[PBEsol] InYAg2I6 (#146): elastic constant C33 = 34.66 GPa, elastic constant C44 = 7.00 GPa, highest zone-centre vibration of the computed cell = 152.3 cm⁻¹, Poisson's ratio (Hill average) = 0.390, longitudinal speed of sound in a polycrystal = 2.451 km/s, transverse speed of sound in a polycrystal = 1.040 km/s